DFT results

Crystal & Symmetry & Theory & Remark & Energy of formation [eV per atom] \\
\hline
SrNiIrSn$_2$ & P4/nmm, no. 129 & OFR2 & doubtful: it includes the strain energy of another functional's geometry & -0.46 \\
BaYFe2O5 & P4/mmm & DFT (r2SCAN) & not the ground state & -2.52 \\
Y$_3$In$_3$Si & Imm2, no. 44 & DFT (PBEsol) & - & -0.51 \\
CsSiS$_3$ & P$\bar{1}$, no. 2 & SCAN+rVV10 & doubtful: it includes the strain energy of another functional's geometry & -1.07 \\
Ta$_2$Cd & Fmmm, no. 69 & RPA@r2SCAN & doubtful: it includes the strain energy of another functional's geometry & 0.12 \\
Ti$_3$TaCo$_4$ & P4/mmm, no. 123 & optPBE-vdW & - & -0.35 \\
Ca$_2$Rh & I4/mmm, no. 139 & OFR2 & doubtful: it includes the strain energy of another functional's geometry & -0.24 \\
Zn$_4$GeSb$_3$ & Pm$\bar{3}$m, no. 221 & hybrid DFT (HSE06) & - & 0.19 \\
ZrSiC$_2$ & Pmc2$_1$, no. 26 & DFT (PBEsol) & - & -0.11 \\
Ti$_3$Ni$_3$PtAs$_4$ & Cm, no. 8 & DFT (r2SCAN) & - & -0.78 \\
Au3PSe4 & I-42m & hybrid DFT (HSE06) & - & 0.03 \\
NbMnGa & P6$_3$/mmc, no. 194 & DFT (PBEsol) & - & -0.22 \\